DFT-r2SCAN predicts that orthorhombic RuCuZn4 (Amm2, orthorhombic) has a total magnetic moment per atom of 0.0 μ_B/atom.
vdW-DF-cx gives triclinic IrTe2 (P-1, triclinic) a total magnetic moment per atom of 0.0 μ_B/atom.
DFT-r2SCAN gives Heusler ScPt2Sn a total magnetic moment per atom of 0.0 μ_B/atom.
DFT-r2SCAN gives monoclinic BeGe4O9 (P21/m, monoclinic) a total magnetic moment per atom of 0.0 μ_B/atom.
DFT-HSE06 predicts that 3R-CuSCN has a total magnetic moment per atom of 0.0 μ_B/atom.
r2SCAN+rVV10 predicts that monoclinic Sr(IO3)2 (P21, monoclinic) has a total magnetic moment per atom of 0.0 μ_B/atom.
DFT-HSE06 gives rhombohedral Ge2O3 (R-3c, rhombohedral) a total magnetic moment per atom of 0.0 μ_B/atom.
DFT-r2SCAN predicts that monoclinic CoIrSb5As (C2/m, monoclinic) has a total magnetic moment per atom of 0.0 μ_B/atom.
DFT-r2SCAN gives tetragonal Mg5Sc2O8 (I4/mmm, tetragonal) a total magnetic moment per atom of 0.0 μ_B/atom.
DFT-r2SCAN gives rhombohedral MgTi2O4 (R3m, rhombohedral) a total magnetic moment per atom of 0.0 μ_B/atom.
r2SCAN+rVV10 gives hexagonal Mg2InSbTe2 (P63mc, hexagonal) a total magnetic moment per atom of 0.0 μ_B/atom.
DFT-r2SCAN predicts that monoclinic ReAl2Sn (P21/c, monoclinic) has a total magnetic moment per atom of 0.0 μ_B/atom.
r2SCANh predicts that orthorhombic TiGeWO6 (Cmmm, orthorhombic) has a total magnetic moment per atom of 0.0 μ_B/atom.
DFT-r2SCAN predicts that orthorhombic LuIrGe (Pnma, orthorhombic) has a total magnetic moment per atom of 0.0 μ_B/atom.
r2SCAN+rVV10 gives Er15Ga2Si14 (Immm) (remark: 4f moments left out) a total magnetic moment per atom of 0.0 μ_B/atom.
r2SCAN+D4 predicts that orthorhombic HgV2O6 (Pbca, orthorhombic) has a total magnetic moment per atom of 0.0 μ_B/atom.
rev-vdW-DF2 gives HfTe5 (Cmcm) a total magnetic moment per atom of 0.0 μ_B/atom.
r2SCAN+rVV10 gives hexagonal CsNdS2 (P63/mmc, hexagonal) (remark: 4f moments left out) a total magnetic moment per atom of 0.0 μ_B/atom.
DFT-r2SCAN predicts that orthorhombic SrCa2 (Immm, orthorhombic) has a total magnetic moment per atom of 0.0 μ_B/atom.
r2SCAN+rVV10 gives rhombohedral HgGa2Al2 (R-3m, rhombohedral) a total magnetic moment per atom of 0.0 μ_B/atom.
r2SCAN+rVV10 gives monoclinic K2InGaSn4 (Cc, monoclinic) a total magnetic moment per atom of 0.0 μ_B/atom.
DFT-r2SCAN gives monoclinic Cu2CdGeTeS3 (Cm, monoclinic) a total magnetic moment per atom of 0.0 μ_B/atom.
r2SCAN+rVV10 predicts that rhombohedral In2SbTe (R-3m, rhombohedral) has a total magnetic moment per atom of 0.0 μ_B/atom.
DFT-r2SCAN gives hexagonal AlZr3N2 (P63/mmc, hexagonal) a total magnetic moment per atom of 0.0 μ_B/atom.